Calculated properties

Task: estimate the r²SCAN+D4 result for GaIn2Ag3O6 (C2/m) (remark: doubtful).
Answer: directional harmonic mean hole mass ⟨1/mh*⟩⁻¹ 0.850 m_0

Q: What does DFT-LDA give for K3H3Br2ClI3 (P1)?
A: The directional harmonic mean hole mass ⟨1/mh*⟩⁻¹ is 0.654 m_0 and the mixing energy relative to KHClI and KHBrI in the Pm structure is 0.278 meV atom⁻¹.

Q: What does TASK give for CsAsN2 (Fd-3m) (remark: doubtful)?
A: The directional harmonic mean hole mass ⟨1/mh*⟩⁻¹ is 0.981 m_0.

Task: estimate the DFT (PBEsol) result for Zn3CdTe3S (Amm2).
Answer: directional harmonic mean hole mass ⟨1/mh*⟩⁻¹ 0.194 m_0, GH 22.24 GPa, Hill-averaged Young's modulus 58.46 GPa, ω_max(Γ) of the simulation cell 271.8 cm^-1, mixing energy relative to CdZn3S4 and CdZn3Te4 in the Amm2 structure 15.97 meV atom⁻¹ and Hill-averaged Poisson ratio 0.315

Task: estimate the mBEEF result for Sr3Ca2Bi2O2 (P-4m2).
Answer: directional harmonic mean hole mass ⟨1/mh*⟩⁻¹ 0.222 m_0

Task: estimate the r²SCAN+D3(BJ)-ATM result for Ga6NP5 (Pmm2).
Answer: directional harmonic mean hole mass ⟨1/mh*⟩⁻¹ 0.317 m_0

Task: estimate the DFT-LDA result for SrLi4As2 (R-3m).
Answer: directional harmonic mean hole mass ⟨1/mh*⟩⁻¹ 0.337 m_0

Task: estimate the DFT (PBEsol) result for AuIn2LuO6 (P-1) (remark: doubtful).
Answer: directional harmonic mean hole mass ⟨1/mh*⟩⁻¹ 1.219 m_0

Q: What does DFT (PBEsol) give for YSc2In3N6 (P-3m1)?
A: The directional harmonic mean hole mass ⟨1/mh*⟩⁻¹ is 0.419 m_0, the GH is 115.7 GPa, the Hill-averaged Young's modulus is 287.7 GPa, the c11 is 357.0 GPa and the c12 is 109.2 GPa.

Q: What does TM give for Ra2NaO6I (Fm-3m) (remark: doubtful)?
A: The directional harmonic mean hole mass ⟨1/mh*⟩⁻¹ is 2.284 m_0.

Task: estimate the r2SCAN meta-GGA result for Zn3HgCdS5 (Imm2).
Answer: directional harmonic mean hole mass ⟨1/mh*⟩⁻¹ 0.367 m_0

Task: estimate the r2SCAN meta-GGA result for Sr2H3Br (P-3m1).
Answer: directional harmonic mean hole mass ⟨1/mh*⟩⁻¹ 0.358 m_0

Task: estimate the HLE16 result for PbSr2 (Fm-3m).
Answer: directional harmonic mean hole mass ⟨1/mh*⟩⁻¹ 0.681 m_0

Q: What does r2SCAN meta-GGA give for RbKAgSb (Ama2)?
A: The directional harmonic mean hole mass ⟨1/mh*⟩⁻¹ is 1.727 m_0, the ω_max(Γ) of the simulation cell is 189.0 cm^-1 and the mixing energy relative to Rb2AgSb and K2AgSb in the Cmcm structure is 5.368 meV atom⁻¹.

Task: estimate the r2SCAN meta-GGA result for Sr2HfTe4 (Pbam).
Answer: directional harmonic mean hole mass ⟨1/mh*⟩⁻¹ 0.395 m_0

Task: estimate the rSCAN result for Zr2SnBaO6 (Imm2).
Answer: directional harmonic mean hole mass ⟨1/mh*⟩⁻¹ 1.032 m_0

Task: estimate the HSE06 hybrid DFT result for CdSiF6 (Fm-3m) (remark: doubtful).
Answer: directional harmonic mean hole mass ⟨1/mh*⟩⁻¹ 4.069 m_0

Q: What does DFT (PBEsol) give for TiTlAg3S4 (P-43m)?
A: The directional harmonic mean hole mass ⟨1/mh*⟩⁻¹ is 0.681 m_0, the GH is 7.38 GPa, the Hill-averaged Young's modulus is 20.96 GPa, the c11 is 68.25 GPa, the c12 is 31.61 GPa and the c44 is 3.58 GPa.

Task: estimate the MVS result for BiSb3Se4Te2 (R3m).
Answer: directional harmonic mean hole mass ⟨1/mh*⟩⁻¹ 0.351 m_0

Q: What does DFT (PBEsol) give for Ba2CaSnSe2S2 (P2/m) (remark: doubtful)?
A: The directional harmonic mean hole mass ⟨1/mh*⟩⁻¹ is 0.536 m_0.

Q: What does DFT-LDA give for InRb2CsBr2Cl2 (P2/m) (remark: doubtful)?
A: The directional harmonic mean hole mass ⟨1/mh*⟩⁻¹ is 1.923 m_0.

Task: estimate the r2SCAN meta-GGA result for MgSbS2Cl (C2/m).
Answer: directional harmonic mean hole mass ⟨1/mh*⟩⁻¹ 1.885 m_0 and ω_max(Γ) of the simulation cell 344.9 cm^-1

Q: What does rev-vdW-DF2 give for AlGeTe (R-3m)?
A: The directional harmonic mean hole mass ⟨1/mh*⟩⁻¹ is 0.171 m_0, the GH is 19.43 GPa, the Hill-averaged Young's modulus is 47.89 GPa, the c11 is 83.85 GPa and the c12 is 21.55 GPa.

Q: What does HLE17 give for Tl4Sr2BaO9 (R32) (remark: doubtful)?
A: The directional harmonic mean hole mass ⟨1/mh*⟩⁻¹ is 1.768 m_0.